With LAK on r2SCAN geometries, we obtain for a Ga atom (bonded to 4 O at 1.81 to 1.90 Å) (the higher in coupling of 2 such) in amorphous In-Ga oxide (In:Ga = 1:2) (defect-free, quenched sample 6) (remark: such values missed their lab check; a learned potential made the glass) a quadrupole coupling C_Q of ⁷¹Ga of -15.0 MHz.
Calculations on the band of the skeletal bend at CH bonded to two C and Rh (the 2nd highest in wavenumber of 3 such; 2 modes per cell) at the reacting site after the step RuCp2 → Ru(C5H5)* + C5H5* on bare Rh(111) (1.0 nm² cell) with GGA-PBEsol (remark: such values missed their lab check in r2SCAN+rVV10; the product may have lower forms) yield a harmonic wavenumber (intensity-weighted mean) of 592 cm-1.
Calculations on one N atom on suspended graphene with a hexagonal hexavacancy whose 6 edge carbons are substituted with O with RPBE-D3(0) on r2SCAN+rVV10 geometries (remark: barely checked against measurements) yield a binding energy (at its deepest site, against the free atom, positive if bound) of 3.09 eV.
With ωB97X-D3(BJ), we obtain for TaH3(CH3O)2 + BH3 → TaH4(CH3O) + BH2OCH3 (gas-phase ligand exchange) a reaction entropy at 298 K and 1 bar of 14.0 J/(mol K) and a zero-point contribution to the reaction enthalpy of 4.9 kJ/mol.
With rev-vdW-DF2//r2SCAN+rVV10, we obtain for HCl-dosed β-Si3N4(0001) with 6.0 nm⁻² OH and 6.0 nm⁻² NH, at HCl coverage 0.7 nm⁻² (in-plane supercell area: 1.50 nm2) (remark: the starting surface has a lower form) a shift of the vacuum level from the unmodified surface (against the potential deep in the slab) of 0.40 eV.
Calculations on the band of the C-C stretch of CH2 bonded to C and Si (mixed with the C-C stretch of CH3 bonded to C; one mode per cell) at the reacting site after the step O-H* + Si(nPr)(OMe)3 → O-Si(nPr)(OMe)2* + MeOH on α-cristobalite SiO2(101) surface with 4.9 single silanol groups per nm² (slab model with a cell area of 1.6 nm²) with rev-vdW-DF2 (remark: not checked against measurements; the product may have lower forms) yield an infrared intensity (per cell, field normal to the surface) of 0.2 km/mol.
Calculations on the gas-phase protolysis MoBr4 + HN(CH3)2 → Mo(N(CH3)2)Br3 + HBr with transition-state theory with Eckart tunneling on r2SCAN-D4//ωB97X-D3(BJ) (remark: the same calculation in ωB97M-V missed its lab check on rates) yield a log10 of the rate constant in cm³ molecule⁻¹ s⁻¹ (100 °C, high-pressure limit) of -16.2, a log10 of the rate constant in cm³ molecule⁻¹ s⁻¹ (200 °C, high-pressure limit) of -15.7, a log10 of the rate constant in cm³ molecule⁻¹ s⁻¹ (300 °C, high-pressure limit) of -15.3 and a log10 of the rate constant in cm³ molecule⁻¹ s⁻¹ (400 °C, high-pressure limit) of -15.1.
With RPBE on rescaled r2SCAN geometries, we obtain for a freestanding 1.14-nm-thick (110)-oriented thin film of WSi2 [I4/mmm] (slab of 5 atomic layers, ordered F adlayer (5.6 atoms/nm²) on the top surface, 300 K, transport along [1-10]) (remark: not checked against measurements; functionals differ widely on its moments) a ballistic conductance per width of 6.09 G₀/nm, a ballistic conductance per cross-sectional area of 0.412 ×10¹⁵ S/m², a ratio to the bulk's ballistic conductance per area of 3.10, a ratio to the bulk's conductivity (at the same constant relaxation time) of 1.46 and a ratio to the clean film's ballistic conductance (along the same crystal direction) of 0.941.
With r²SCAN, we obtain for a substitutional nitrogen impurity at the arsenic site neighboring an interstitial hydrogen atom in zinc-blende GaAs [F-43m] (charge 0, C3v symmetry, atom: the defect's N, with 1 H and 3 Ga as neighbours) an on-site force constant (stiffest axis, with all other atoms held) of 36.0 eV/Å², an on-site force constant (middle axis, with all other atoms held) of 11.6 eV/Å² and an on-site force constant (softest axis, with all other atoms held) of 11.6 eV/Å².
Calculations on Cl atom transfer from adsorbed AlHCl2 to the Al-terminated NiAl(100) surface, leaving AlHCl* with optB88-vdW//rev-vdW-DF2 (remark: this method puts whole depositions too far uphill) yield a reaction energy (each species adsorbed separately) of -0.21 eV.
Calculations on a Si atom (in SiH3; bonded to 3 H, and to 3 Ta of the surface) of the adsorbed product of the step SiH4 → SiH3* + H* on clean (110) surface of tantalum (θ = 0.81 nm⁻²) with PBEsol ΔSCF on r2SCAN+rVV10 geometries (remark: not checked against measurements; the product may have lower forms) yield a core-level Si 2p3/2 binding-energy shift (relative to Si bonded to 4 H in gaseous SiH4, after adding the adsorbate-free surface's work function) of -2.68 eV.
Calculations on an interstitial carbon atom in galena (PbS) [Fm-3m] with DD-RSH-CAM yield a distance from the C atom to its nearest neighbour, S (charge +4) of 1.72 Å, a distance from the C atom to its nearest neighbour, S (charge +3) of 1.76 Å, a distance from the C atom to its nearest neighbour, S (charge 0) of 1.67 Å, a distance from the C atom to its nearest neighbour, S (charge -1) of 1.70 Å and a distance from the C atom to its nearest neighbour, S (charge -2) of 1.74 Å.
With PBEsol on rescaled r2SCAN geometries, we obtain for the W_Cu–W_Cu defect pair in Cu [Fm-3m] (periodic simulation cell of 108 sites) (remark: not checked against measurements; the interaction reaches far, so further shells and periodic images may matter; only an order of magnitude, with no vibrational entropy) a log10 of the equilibrium pairing constant (the pairs' concentration over the product of the lone atoms', all per host atom, in dilute solution at 100 °C) of 14.2 and a log10 of the equilibrium pairing constant (the pairs' concentration over the product of the lone atoms', all per host atom, in dilute solution at 400 °C) of 8.2.
With r2SCAN on HSE06 geometries, we obtain for a substitutional strontium impurity at the hafnium site neighboring an interstitial copper atom in monoclinic HfO2 (charge 0, spin 1/2, about C1 symmetry, nucleus: O with 1 Cu at 1.91 Å, 2 Hf at 2.04 to 2.14 Å and 1 Sr at 2.36 Å, 1.91 Å from the atom with the most spin) (remark: in a test radical the isotropic part was over 25% off the all-electron value) an isotropic ¹⁷O hyperfine coupling a of -43.1 MHz and an axial ¹⁷O hyperfine coupling b (A∥ = a + 2b) of -18.0 MHz.
Calculations on the post-reactive complex in the gas-phase abstraction reaction of Zn(C2H5)2 with NH2 to give Zn(C2H4)(C2H5) and NH3 (spin-1/2 state) with ωB97X-D3(BJ) yield a C-H distance (bond that the reaction breaks) of 3.18 Å, a C-H Mayer bond order (bond that the reaction breaks) of 0.00, a N-H distance (bond that the reaction forms) of 1.01 Å and a N-H Mayer bond order (bond that the reaction forms) of 0.98.
Calculations on a substitutional tin impurity at the selenium site in alpha-GeSe with HSE (remark: a further charge may be stable; a charge may not be stable) yield a highest stable charge of 4 e.
Calculations on an O atom (bonded to 3 Ga; 3.38 Å from the defect) at an O vacancy (charge 0; the missing O was bonded to 4 Ga; nearest metals Ga at 1.5 Å, Ga at 2.0 Å, Ga at 2.3 Å, Ga at 2.4 Å and Ga at 3.3 Å) in amorphous In-Ga oxide (In:Ga = 1:5) with r²SCAN (remark: such values missed their lab check; a learned potential made the glass) yield a quadrupole coupling C_Q of ¹⁷O of 5.03 MHz and a field-gradient asymmetry η of 0.24.
With r2SCAN+rVV10, we obtain for the ligand transfer F* + BCl3 → Cl* + BFCl2, which hands Cl to a top Zn atom (originally bonded to 4 F and 1 O; already with 1 Cl in place of as many F) on fluorinated wurtzite ZnO(10-10), with 11.9 F per nm² (1.34 nm² cell) (remark: not checked against measurements; the surface is metastable, as it has a lower form) an energy of the most strongly bound state found (relative to the separated reactants) of -2.06 eV and a reaction energy (from the most strongly bound state found to the separated products) of 1.02 eV.
Calculations on an O atom (bonded to 3 In; to 4 In without the defect; 3.79 Å from the defect) at an O vacancy holding two H (charge 0; as two H on metals; the missing O was bonded to 3 In; nearest metals In at 2.0 Å, In at 2.1 Å, In at 2.2 Å, In at 3.3 Å and Zn at 3.3 Å) in amorphous In-Zn-O with In:Zn = 5:1 with LAK on r2SCAN geometries (remark: such values missed their lab check; a learned potential made the glass) yield a quadrupole coupling C_Q of ¹⁷O of 4.15 MHz.
With LC-ωPBE-D3(BJ)/SMD//B3LYP-D4, we obtain for the aqueous reaction with reactants SiF3(SbH2) and H2O2 and products SiF3(OSbH2) and H2O (1 molar in pure water, molecules treated as undissociated, explicit solvent omitted) (remark: checked against only a few measurements) a Gibbs energy of reaction at 25 °C of -428.0 kJ/mol.
Calculations on a metal with a share of the trapped electrons at an O vacancy holding one H (charge -1; with two electrons trapped on metals) in amorphous In-Ga-Zn-O (In:Ga:Zn = 1:1:4) with LAK ΔSCF on r2SCAN geometries (remark: not checked against measurements; a learned potential made the glass; most sites may ionize in a larger cell; some sites include a lasting rearrangement of the glass; most sites are probably less stable than at charge +1) yield a scatter (1σ) of the core-level In 3d binding-energy shift (over 15 sites where that is In) of 0.28 eV and a scatter (1σ) of the core-level Zn 2p binding-energy shift (over 14 sites where that is Zn) of 0.20 eV.
With harmonic transition-state theory on optB88-vdW//rev-vdW-DF2, we obtain for the step in which adsorbed CH3CH and adsorbed O react to give adsorbed CH3C and adsorbed OH on Ir(100) (remark: the same calculation in rev-vdW-DF2 missed its lab check on barriers) a log10 of the backward rate constant in s⁻¹ (300 °C, per site at unit coverages) of 3.1.
With ωB97M-V/SMD//B3LYP-D4, we obtain for Si-Si scission by F⁻(aq) (Si model cluster: Si(SiH3)F2-SiH3) (1 explicit waters beyond the reactants, c(etchant) = 1 mol/L, associative) (remark: this method missed its lab check; rough, as its top isn't a saddle; with so few waters the barrier may be far off) a Gibbs energy barrier at 25 °C (largest rise from the reactants or any minimum reached first) of 62.8 kJ/mol and a log10 of the Eyring rate per bond in s⁻¹ (25 °C, 1 mol/L of etchant) of 1.8.
Calculations on an In atom (bonded to 6 O; 3.31 Å from the defect) at an O vacancy (charge 0; the missing O was bonded to 1 In and 3 Zn; nearest metals Zn at 1.9 Å, In at 2.2 Å, Zn at 2.3 Å, Zn at 2.3 Å and In at 3.3 Å) in amorphous In-Zn oxide (In:Zn = 2:1) with r²SCAN (remark: not checked against measurements; a learned potential made the glass; includes a lasting rearrangement of the glass; with the core hole its sign may differ) yield an initial-state In 1s binding-energy shift (relative to its element's mean in the defect-free film) of -0.32 eV and an initial-state In 1s binding-energy shift (relative to the same atom without the defect) of -0.15 eV.
With ωB97X-D3(BJ), we obtain for the gas-phase ligand exchange ScH2Cl + SiH4 → ScH3 + SiH3Cl a Sc-Cl distance (reacting bond in the first reactant) of 2.29 Å, a Sc-Cl Mayer bond order (reacting bond in the first reactant) of 1.01, a Hirshfeld charge on the Sc in the first reactant of 0.72 e, a Si-H distance (reacting bond in the second reactant) of 1.48 Å, a Si-H Mayer bond order (reacting bond in the second reactant) of 0.96 and a Hirshfeld charge on the Si in the second reactant of 0.29 e.
With HSE06 ΔSCF on r2SCAN geometries, we obtain for a Zn atom (with a share of the trapped electrons; neighbours O at 2.00, 2.02 and 2.05 Å; nearest metal Zn at 2.53 Å; 1.69 Å from the defect) at an O vacancy (charge 0; the missing O was bonded to 1 Ga and 3 Zn; nearest metals Zn at 1.7 Å, Zn at 1.7 Å, Zn at 1.9 Å, Ga at 2.1 Å and Ga at 3.3 Å) in amorphous In-Ga-Zn-O (In:Ga:Zn = 1:3:6) (remark: not checked against measurements; a learned potential made the glass) a core-level Zn 2p binding-energy shift (relative to its element's mean in the defect-free film) of -0.13 eV.
With ωB97M-V/SMD//B3LYP-D4, we obtain for hydrated HF and H3O⁺ cleaving the Ge-Ge bond of Ge(OH)3-GeH3, a cluster model of Ge (3 additional explicit water molecules, 1 M preassociated etchant, associative pathway) (remark: this method missed its lab check; ωB97M-V's barriers for Ge and SiGe are far above those from measured etch rates) a Gibbs energy barrier at 25 °C (largest rise from the reactants or any minimum reached first) of 175.8 kJ/mol and a log10 of the Eyring rate per bond in s⁻¹ (25 °C, 1 mol/L of preassociated etchant) of -18.0.
With RPBE on rescaled r2SCAN geometries, we obtain for a freestanding 0.79-nm-thick (100)-oriented thin film of PtAl2 [Fm-3m] (conduction along [011] at 300 K, 5 layers of atoms, each face ending in aluminum) (remark: not checked against measurements) a ballistic conductance per width of 7.94 G₀/nm, a ballistic conductance per cross-sectional area of 0.772 ×10¹⁵ S/m², a ratio to the bulk's ballistic conductance per area of 0.893 and a ratio to the bulk's conductivity (at the same constant relaxation time) of 0.837.
With r²SCAN, we obtain for the Cl_O defect in a-In-Ga-Zn-O with a cation ratio of In:Ga:Zn = 3:1:1 (on O site, pre-defect bond distances to Ga/In/In = 1.83/2.07/2.20 Å, EC − EF = 0, w.r.t. ½Cl2 and ½O2) (remark: a learned potential made the glass; not checked against measurements; one site in one model; includes a lasting rearrangement of the glass) a formation energy (charge +1) of 0.60 eV.
Calculations on an O atom (bonded to 1 In, 1 Ga and 2 Zn at 1.88 to 2.23 Å) in amorphous In-Ga-Zn-O (In:Ga:Zn = 2:1:3) (no defects, quench #4) with LAK on r2SCAN geometries (remark: such values missed their lab check; a learned potential made the glass) yield a quadrupole coupling C_Q of ¹⁷O of 2.46 MHz.
Calculations on the aqueous reaction in which the HO2⁻ anion oxidizes the germanium–silicon bond of the SiGe model cluster GeH2F-SiH3 (1 M etchant, +3 explicit H2O, multi-step oxidation) with LC-ωPBE-D3(BJ)/SMD//B3LYP-D4 (remark: this method missed its lab check; no saddle was found, so a constrained structure stands in for it) yield a Gibbs energy of the third transition state relative to the separated reactants (Ge-Si breaks, 25 °C) of 24.1 kJ/mol.
With rev-vdW-DF2, we obtain for SiH3Cl on NiSi2(111) with Si termination and an Ni precoverage of 15.6 per nm² (periodic surface cell of 1.15 square nanometres) a shortest bond from adsorbate Si to surface Ni of 2.31 Å, a shortest bond from adsorbate Si to surface Si of 2.81 Å, a shortest bond from adsorbate H to surface Ni of 1.53 Å, a shortest bond from adsorbate Cl to surface Ni of 2.34 Å, a longest Si-H bond length within the adsorbate of 1.80 Å and a Si-Cl bond length within the adsorbate of 2.20 Å.